With PBEsol on HSE06 geometries, we obtain for Ti on Al's site in wurtzite AlN in P63mc (charge 0, spin 1/2, about Cs symmetry, nucleus: Al with 4 N at 1.86 to 1.90 Å, 3.17 Å from the atom with the most spin, mean of 2 alike) (remark: the isotropic part lacks core polarization) an isotropic component of the aluminum-27 hyperfine interaction of 17.1 MHz and a ²⁷Al dipolar hyperfine coupling b (A$_{∥}$ = a$_{iso}$ + 2b) of 1.14 MHz.